Calculated properties

With DFT (r2SCAN), we obtain for PuNi3-type GdFe3 (R-3m) a Drude plasma energy ħΩ_p of 2.68 eV, an rms Fermi velocity ⟨v_F²⟩^(1/2) of 2.65 ×10⁵ m/s, an electrical resistivity times electron MFP of 24.8 ×10⁻¹⁶ Ω m², a lowest plasma frequency ωp of 2.38 eV, an ωp,max of 2.82 eV and a ρλ along the most favorable axis of 23.9 ×10⁻¹⁶ Ω m². Calculations on trigonal Ba3SrMg8 (P3m1) with DFT (r2SCAN) yield a Drude plasma energy ħΩ_p of 2.82 eV, an rms Fermi velocity ⟨v_F²⟩^(1/2) of 3.76 ×10⁵ m/s, an electrical resistivity times electron MFP of 25.1 ×10⁻¹⁶ Ω m², a lowest plasma frequency ωp of 1.68 eV, an ωp,max of 3.24 eV and a ρλ along the most favorable axis of 19.3 ×10⁻¹⁶ Ω m². Calculations on rhombohedral La6Mg2FeCo (R3m) with DFT (r2SCAN) yield a Drude plasma energy ħΩ_p of 3.12 eV, an rms Fermi velocity ⟨v_F²⟩^(1/2) of 3.22 ×10⁵ m/s, an electrical resistivity times electron MFP of 18.0 ×10⁻¹⁶ Ω m², a lowest plasma frequency ωp of 3.07 eV, an ωp,max of 3.15 eV and a ρλ along the most favorable axis of 17.7 ×10⁻¹⁶ Ω m². With DFT (r2SCAN), we obtain for orthorhombic BaYNiS3 (Cmcm) a Drude plasma energy ħΩ_p of 1.12 eV, an rms Fermi velocity ⟨v_F²⟩^(1/2) of 2.22 ×10⁵ m/s, an electrical resistivity times electron MFP of 92.9 ×10⁻¹⁶ Ω m², a lowest plasma frequency ωp of 0.03 eV, an ωp,max of 1.93 eV and a ρλ along the most favorable axis of 31.2 ×10⁻¹⁶ Ω m². Calculations on orthorhombic HoPdAl (Pnma) with DFT (r2SCAN) yield a Drude plasma energy ħΩ_p of 3.58 eV, an rms Fermi velocity ⟨v_F²⟩^(1/2) of 4.83 ×10⁵ m/s, an electrical resistivity times electron MFP of 19.8 ×10⁻¹⁶ Ω m², a lowest plasma frequency ωp of 2.81 eV, an ωp,max of 4.10 eV and a ρλ along the most favorable axis of 15.9 ×10⁻¹⁶ Ω m². With DFT (r2SCAN), we obtain for orthorhombic La12Pd5In (Immm) a Drude plasma energy ħΩ_p of 2.00 eV, an rms Fermi velocity ⟨v_F²⟩^(1/2) of 2.33 ×10⁵ m/s, an electrical resistivity times electron MFP of 30.7 ×10⁻¹⁶ Ω m², a lowest plasma frequency ωp of 1.89 eV, an ωp,max of 2.14 eV and a ρλ along the most favorable axis of 27.2 ×10⁻¹⁶ Ω m². Calculations on orthorhombic ScRh4Si2 (Pnma) with DFT (r2SCAN) yield a Drude plasma energy ħΩ_p of 2.11 eV, an rms Fermi velocity ⟨v_F²⟩^(1/2) of 2.48 ×10⁵ m/s, an electrical resistivity times electron MFP of 29.2 ×10⁻¹⁶ Ω m², a lowest plasma frequency ωp of 1.63 eV, an ωp,max of 2.82 eV and a ρλ along the most favorable axis of 17.5 ×10⁻¹⁶ Ω m². Calculations on orthorhombic ScZrSe2 (Imm2) with DFT (r2SCAN) yield a Drude plasma energy ħΩ_p of 2.09 eV, an rms Fermi velocity ⟨v_F²⟩^(1/2) of 3.18 ×10⁵ m/s, an electrical resistivity times electron MFP of 39.5 ×10⁻¹⁶ Ω m², a lowest plasma frequency ωp of 1.40 eV, an ωp,max of 2.60 eV and a ρλ along the most favorable axis of 25.8 ×10⁻¹⁶ Ω m². With DFT (r2SCAN), we obtain for monoclinic WIr2Pt4 (C2/m) a Drude plasma energy ħΩ_p of 4.48 eV, an rms Fermi velocity ⟨v_F²⟩^(1/2) of 3.94 ×10⁵ m/s, an electrical resistivity times electron MFP of 10.8 ×10⁻¹⁶ Ω m², a lowest plasma frequency ωp of 4.00 eV, an ωp,max of 4.80 eV and a ρλ along the most favorable axis of 9.68 ×10⁻¹⁶ Ω m². With DFT (r2SCAN), we obtain for rhombohedral Y8Si3SeS4 (R-3m) a Drude plasma energy ħΩ_p of 3.66 eV, an rms Fermi velocity ⟨v_F²⟩^(1/2) of 7.31 ×10⁵ m/s, an electrical resistivity times electron MFP of 27.0 ×10⁻¹⁶ Ω m², a lowest plasma frequency ωp of 3.63 eV, an ωp,max of 3.67 eV and a ρλ along the most favorable axis of 26.6 ×10⁻¹⁶ Ω m². Calculations on tetragonal Ba2Au4GeSb3 (P-4m2) with r²SCAN+rVV10 yield a Drude plasma energy ħΩ_p of 3.52 eV, an rms Fermi velocity ⟨v_F²⟩^(1/2) of 6.21 ×10⁵ m/s, an electrical resistivity times electron MFP of 26.6 ×10⁻¹⁶ Ω m², a lowest plasma frequency ωp of 2.59 eV, an ωp,max of 3.90 eV and a ρλ along the most favorable axis of 21.7 ×10⁻¹⁶ Ω m². With DFT (r2SCAN), we obtain for La2BiO2 (I4/mmm) a Drude plasma energy ħΩ_p of 4.15 eV, an rms Fermi velocity ⟨v_F²⟩^(1/2) of 10.1 ×10⁵ m/s, an electrical resistivity times electron MFP of 28.7 ×10⁻¹⁶ Ω m², a lowest plasma frequency ωp of 0.17 eV, an ωp,max of 5.09 eV and a ρλ along the most favorable axis of 19.1 ×10⁻¹⁶ Ω m².